DFT results

SOGGA predicts that PbSi6C3Ge4 in No. 160 has a density of states within about 0.4 eV of the Fermi level of 0.118 states/eV per atom. DFT (LDA) predicts that Ti3W3CN5 in No. 156 has a density of states within about 0.4 eV of the Fermi level of 0.426 states/eV per atom. MS2 gives Nb6C5N in No. 162 a density of states within about 0.4 eV of the Fermi level of 0.418 states/eV per atom. DFT (LDA) predicts that Sb3Ga3N5As in No. 156 has a density of states within about 0.4 eV of the Fermi level of 0.237 states/eV per atom. DFT-HSE06 gives UPt2In in No. 139 ((001)-plane biaxial strain: +3%) a density of states within about 0.4 eV of the Fermi level of 0.524 states/eV per atom and a largest spin moment on one atom of 1.939 μB. DFT-PBEsol predicts that LaYPt4Ni6 in No. 71 (NSP calculation) has a density of states within about 0.4 eV of the Fermi level of 1.081 states/eV per atom and an energy relative to the ferromagnetic start of 3.65 meV per Ni atom. r2SCAN+D3(BJ) predicts that 4Hc-tantalum diselenide in No. 186 ((0001)-plane biaxial strain: +1%) has a density of states within about 0.4 eV of the Fermi level of 0.647 states/eV per atom, an energy relative to the unstrained cell of 3.035 meV/atom and a mean in-plane stress, positive in tension of 2.170 GPa. DFT (LDA) predicts that Ti2Ru4Ni2Al3Si in No. 107 ((001)-plane biaxial strain: -1%) has a density of states within about 0.4 eV of the Fermi level of 0.402 states/eV per atom.